Computed values

r2SCAN+D4 predicts that C10H10Br6IN2P (C2/m) has a formation energy per atom of -0.17 eV per atom.